* Gd2GeB2O8 (Pbcn), at 600 K: r²SCAN κL along a 3.7 W/(m·K), κ_lat (b axis) 3.7 W/(m·K), c-axis lattice thermal conductivity 2.3 W/(m·K)
* AlZn2O2N (Cmc21): r²SCAN dimensionless Fröhlich coupling strength for electrons 0.940, electron polaron binding energy Ep 71 meV, m*_pol (electron) 0.33 m_0, dimensionless Fröhlich hole–phonon coupling constant 2.39, h⁺ polaron binding energy 185 meV, polaron-renormalized hole effective mass 3.1 m_0
* AgZr2 (I4/mmm): r²SCAN max. phonon frequency 210 1/cm, first moment of the normalized phonon density of states 130 1/cm, Debye temperature from the first moment of the phonon density of states 249 K, max. phononic bandgap width 0 1/cm, zero-point vibrational energy 24.2 meV/atom, specific heat at constant volume at 298 K 0.248 J/g·K
* Bi4Th3 (I-43d): r2SCAN+rVV10 and r2SCAN (remark: signs depend on the cell's orientation) piezoelectric polarisation per unit strain, e14 -0.29 C/m2
* Np3CaK4O12 (Im-3m), for T = 300 K: r²SCAN phonon thermal conductivity 1.8 W/(m·K), monoisotopic lattice thermal conductivity 1.8 W/(m·K), lattice contribution to the thermal conductivity with 100 nm grains 1.7 W/(m·K), lattice component of thermal diffusivity 0.79 mm²/s, volumetric specific heat at constant volume 2.27 MJ/(m³ K), heat-capacity-weighted anharmonic phonon linewidth as a percentage of frequency 7.2
* RhF3 (R-3c), electrons: HSE06 + SOC S (600 K, doping 1e+18 cm⁻³) -821 μV K⁻¹, S (600 K, doping 1e+19 cm⁻³) -623 μV K⁻¹, S (600 K, doping 1e+20 cm⁻³) -425 μV K⁻¹, S (600 K, doping 1e+21 cm⁻³) -231 μV K⁻¹
* SnGeO4 (Cmmm), for T = 300 K: r²SCAN heat-carrier mean free path (median) 68 nm, median phonon group velocity (heat-carrying modes) 4.3 km s⁻¹, median lifetime of heat-carrying phonons 14 ps
* InBa (Cmcm): HSE06 + SOC intrinsic carrier concentration ni at T = 300 K 4.5e+20 cm^-3, intrinsic carrier concentration ni at T = 600 K 5.2e+20 cm^-3, intrinsic carrier concentration ni at T = 900 K 6.3e+20 cm^-3